{"compound": "O3 Os1 Pb1", "space_group": "Fd-3m, #227", "system": "Cu in dilute solid solution", "method": "r2SCAN", "remark": "it replaces Os", "dissolution energy at saturation [eV]": 0.01, "ΔV [Å³ per solute atom]": 1.7, "impurity moment μ_imp [μ_B]": 0.5}
{"compound": "olivine-type Ca2SiSe4", "system": "substitutional Br impurity at the Se site, site 4c at 0.41 0.25 0.25, in the growth that favours it most", "method": "r2SCAN+rVV10 with HSE06 band edges", "formation energy with the Fermi level at midgap [eV]": 1.08}
{"compound": "Ba1 Ir1 O5", "space_group": "P-1, #2", "method": "r2SCAN", "formation energy from the elements [eV atom⁻¹]": -1.29}
{"compound": "PaCl4", "space_group": "I41/amd", "system": "(101) surface, ending in Cl over Cl and 2 Cl", "method": "r2SCAN+rVV10", "position of filled surface states above the valence band edge [eV]": 0.23, "E_CBM − ESS (lowest unoccupied surface state) [eV]": 0.14, "directionally averaged tensile surface stress [N/m]": 0.3}